Task: estimate the r²SCAN result for W3MoGeSi7 (Cm) (+1.2% biaxial strain in the (001) plane).
Answer: volume 14 Å³/atom